Simulation summary

When CrB-type NbB (Cmcm, #63) ((010) top surface, current in that plane and perpendicular to [001], single crystal with fully diffuse surfaces) is calculated with r2SCAN + a Boltzmann size-effect model (remark: not checked against measurements; its bulk resistivity comes from a calculation that missed its lab check), the resistivity of a 5 nm wide square wire at 295 K is 61.0 μΩ cm, the resistivity of a 10 nm wide square wire at 295 K is 36.6 μΩ cm and the resistivity of a 20 nm wide square wire at 295 K is 24.2 μΩ cm.